Computed values

NaScGeBr₃Cl₃ (No. 1) by r2SCAN -> theoretical density 3.201 g/cc, average nearest-neighbor distance 2.596 Å, lattice constant a 6.304 Å, unit cell dimension b 6.781 Å, cell parameter along the c axis 6.799 Å, mean distance d_avg of the 6 nearest atoms from the Na site 2.947 Å
Y2InAl (Amm2) by optB88-vdW (remark: doubtful: it includes the strain energy of another functional's geometry) -> E_f -0.48 eV atom⁻¹
barium strontium cadmium arsenide (BaSrCdAs₂) (No. 36) by r2SCAN -> lowest ω_opt(Γ) (< 0 if imaginary) 61.54 cm⁻¹
Hg₂Zn₄TeSSe₄ (No. 5), strained +3.6% in shear between [100] and [010] by Stillinger-Weber (force field) -> energy difference ΔE with respect to the unstrained lattice 2.902 meV/atom, shear stress 1.039 GPa